{"compound": "Zr–O bond cleavage in ZrF3-OZr(OH)3 (a cluster model of ZrO2) by OH⁻ in aqueous solution", "system": "reactants plus 3 explicit H2O, etchant conc. 1 M, hydrolysis route", "method": "LC-ωPBE-D3(BJ)/SMD//B3LYP-D4", "remark": "this method missed its lab check; the metal has fewer neighbors than in many solids, so may react far more easily than its film; the metal may hold too few waters; ωB97M-V's barriers on metals are below measured ones; forms with a further bridge, which can be much lower, were left out", "activation free energy at 25 °C (largest rise from the reactants or any earlier minimum) [kJ mol⁻¹]": 64.5, "log10(k_Eyring/s⁻¹) per bond at 25 °C with 1 mol/L etchant": 1.5}
{"compound": "Si–C bond cleavage by aqueous HF2⁻ in the low-k organosilicate cluster model Si(OH)3-CH3", "system": "explicit solvation by 4 further H2O, 1 mol dm⁻³ etchant, by an associative mechanism", "method": "ωB97M-V/SMD//B3LYP-D4", "remark": "this method missed its lab check", "activation free energy at 25 °C (largest rise from the reactants or any earlier minimum) [kJ mol⁻¹]": 153.1, "log10(k_Eyring/s⁻¹) per bond at 25 °C with 1 mol/L etchant": -14.0, "log10 k_Eyring (second order, per bond, k in L mol⁻¹ s⁻¹, dilute limit, 25 °C)": -14.0}
{"compound": "the aqueous oxidation of the Si-H bond of SiH(SiH3)2-H (a cluster model of silicon) by H2O2", "system": "4 further explicit waters, etchant at 1 mol/L, an alternative to the lowest path found, one-step oxidation", "method": "ωB97M-V/C-PCM//B3LYP-D4", "remark": "this method missed its lab check; probably too high, as this functional overestimates saddles with a long O-O bond", "activation free energy at 25 °C (largest rise from the reactants or any earlier minimum) [kJ mol⁻¹]": 178.1}
{"compound": "aqueous Si-Sn oxidation by CH3CO3H (SiGeSn cluster model: SiH3-SnH3)", "system": "etchant conc. 1 M, 3 added explicit waters, alternate to the lowest path located, single-step oxidation mechanism", "method": "r2SCAN-D4/SMD//B3LYP-D4", "remark": "this method missed its lab check", "activation free energy at 25 °C (largest rise from the reactants or any earlier minimum) [kJ mol⁻¹]": 69.7}
{"compound": "NbO(OH)2-NHNbO(OH)2 + HCl reaction in water (Nb–N cleavage, cluster model of an oxidized Nb nitride surface)", "system": "pathway with the new ligand coordinating to the metal first, 3 additional explicit waters, preformed etchant complex at 1 mol/L", "method": "r2SCAN-D4/SMD//B3LYP-D4", "remark": "this method missed its lab check; the metal has fewer neighbors than in many solids, so may react far more easily than its film; the metal may hold too few waters; ωB97M-V's barriers on metals are below measured ones; forms with a further bridge, which can be much lower, were left out", "activation free energy at 25 °C (largest rise from the reactants or any earlier minimum) [kJ mol⁻¹]": 33.0, "log₁₀(k_TST/s⁻¹) per bond (25 °C, [preassociated etchant] = 1 M)": 7.0}
{"compound": "the aqueous cleavage of the Si-O bond of Si(CH3)3-OH (a cluster model of a low-k organosilicate) by water (helped by H3PO4)", "system": "3 further explicit waters, etchant at 1 mol/L, associative path", "method": "r2SCAN-D4/SMD//B3LYP-D4", "remark": "this method missed its lab check", "activation free energy at 25 °C (largest rise from the reactants or any earlier minimum) [kJ mol⁻¹]": 78.6, "log10(k_Eyring/s⁻¹) per bond at 25 °C with 1 mol/L etchant": -1.0}
{"compound": "the aqueous cleavage of the Si-Si bond of SiH(OH)2-SiH3 (a cluster model of silicon) by acid hydrolysis with H3O⁺", "system": "3 further explicit waters, etchant at 1 mol/L, an alternative to the lowest path found, associative path", "method": "LC-ωPBE-D3(BJ)/SMD//B3LYP-D4", "remark": "this method missed its lab check; probably too high, as the hydronium must stay beside the bond", "activation free energy at 25 °C (largest rise from the reactants or any earlier minimum) [kJ mol⁻¹]": 168.6}
{"compound": "aqueous scission of the yttrium–oxygen bond in Y(OH)2(H2O)-OY(OH)2(H2O) (a molecular model for Y2O3) by HF in the presence of H3O⁺", "system": "with 3 extra explicit solvent waters and 1 molar etchant (already assembled), an alternative to the lowest-lying pathway found, new ligand first attaches to the metal center", "method": "r2SCAN-D4/SMD//B3LYP-D4", "remark": "this method missed its lab check; the metal has fewer neighbors than in many solids, so may react far more easily than its film; the metal may hold too few waters; ωB97M-V's barriers on metals are below measured ones; forms with a further bridge, which can be much lower, were left out", "activation free energy at 25 °C (largest rise from the reactants or any earlier minimum) [kJ mol⁻¹]": 36.9}
{"compound": "NH2O⁻-induced rupture of the Si–H bond of Si(OH)3-H in aqueous media", "system": "explicit solvation by 3 further H2O, 1 mol dm⁻³ etchant, by an associative mechanism", "method": "r2SCAN-D4/SMD//B3LYP-D4", "remark": "this method missed its lab check", "activation free energy at 25 °C (largest rise from the reactants or any earlier minimum) [kJ mol⁻¹]": 64.3, "log10(k_Eyring/s⁻¹) per bond at 25 °C with 1 mol/L etchant": 1.5}
{"compound": "the aqueous oxidation of the Si-H bond of Si(SiH3)3-H (a cluster model of silicon) by HO2⁻", "system": "2 further explicit waters, etchant at 1 mol/L, multistep oxidation", "method": "r2SCAN-D4/SMD//B3LYP-D4", "remark": "this method missed its lab check", "activation free energy at 25 °C (largest rise from the reactants or any earlier minimum) [kJ mol⁻¹]": 45.8, "log10(k_Eyring/s⁻¹) per bond at 25 °C with 1 mol/L etchant": 4.8}
{"compound": "the aqueous cleavage of the Si-Ge bond of Si(OH)3-Ge(GeH3)3 (a cluster model of SiGe) by HF", "system": "3 further explicit waters, etchant at 1 mol/L, associative path", "method": "ωB97M-V/SMD//B3LYP-D4", "remark": "this method missed its lab check; ωB97M-V's barriers for Ge and SiGe are far above those from measured etch rates", "activation free energy at 25 °C (largest rise from the reactants or any earlier minimum) [kJ mol⁻¹]": 48.3, "log10(k_Eyring/s⁻¹) per bond at 25 °C with 1 mol/L etchant": 4.3, "log10 k_Eyring (second order, per bond, k in L mol⁻¹ s⁻¹, dilute limit, 25 °C)": 4.3}
{"compound": "aqueous oxidation of the Si-Ge bond of Si(OH)-Ge at a corner of a ten-atom cage cut from silicon and capped with H, as on a (111) face, with Si elsewhere (a cluster model of SiGe) by HO2⁻", "system": "multistep oxidation in 1 M etchant with 3 extra explicit solvent waters", "method": "ωB97M-V/SMD//B3LYP-D4", "remark": "this method missed its lab check; ωB97M-V's barriers for Ge and SiGe are far above those from measured etch rates", "activation free energy at 25 °C (largest rise from the reactants or any earlier minimum) [kJ mol⁻¹]": 40.3, "log10(k_Eyring/s⁻¹) per bond at 25 °C with 1 mol/L etchant": 5.7, "log10 k_Eyring (second order, per bond, k in L mol⁻¹ s⁻¹, dilute limit, 25 °C)": 9.0}
{"compound": "aqueous reaction in which the HO2⁻ anion oxidizes the silicon–germanium bond of the SiGe model cluster SiF3-Ge(GeH3)3", "system": "microsolvated by 3 additional H2O, etchant at 1 M, multistep oxidative route, not the lowest identified", "method": "r2SCAN-D4/SMD//B3LYP-D4", "remark": "this method missed its lab check; rough, as a constrained structure stands in for a saddle; ωB97M-V's barriers for Ge and SiGe are far above those from measured etch rates", "activation free energy at 25 °C (largest rise from the reactants or any earlier minimum) [kJ mol⁻¹]": 37.7}
{"compound": "OH⁻-mediated Si–N bond breaking in the Si(OH)3-NHSiF3 cluster model of silicon nitride in water", "system": "explicit solvation by 3 further H2O, 1 mol dm⁻³ etchant, by an associative mechanism", "method": "r2SCAN-D4/SMD//B3LYP-D4", "remark": "this method missed its lab check; ωB97M-V's Si-N barriers are far below those from measured etch rates", "activation free energy at 25 °C (largest rise from the reactants or any earlier minimum) [kJ mol⁻¹]": 63.4, "log10(k_Eyring/s⁻¹) per bond at 25 °C with 1 mol/L etchant": 1.7}
{"compound": "the aqueous cleavage of the B-O bond of B(OH)2-OPO(OH)2 (a cluster model of borophosphosilicate glass) by H3PO4", "system": "3 further explicit waters, etchant at 1 mol/L, associative path", "method": "r2SCAN-D4/SMD//B3LYP-D4", "remark": "this method missed its lab check; a lower path may exist", "activation free energy at 25 °C (largest rise from the reactants or any earlier minimum) [kJ mol⁻¹]": 21.3, "log10(k_Eyring/s⁻¹) per bond at 25 °C with 1 mol/L etchant": 9.1}
{"compound": "acidic Ti–O hydrolysis (cluster: Ti(OH)3-OTi(OH)3, model for: TiO2, etchant: aq. H3O⁺)", "system": "reactants plus 6 explicit H2O, etchant conc. 1 M, hydrolysis route", "method": "ωB97M-V/C-PCM//B3LYP-D4", "remark": "this method missed its lab check; the metal has fewer neighbors than in many solids, so may react far more easily than its film; the metal may hold too few waters; ωB97M-V's barriers on metals are below measured ones; forms with a further bridge, which can be much lower, were left out", "activation free energy at 25 °C (largest rise from the reactants or any earlier minimum) [kJ mol⁻¹]": 55.1, "log10(k_Eyring/s⁻¹) per bond at 25 °C with 1 mol/L etchant": 3.1}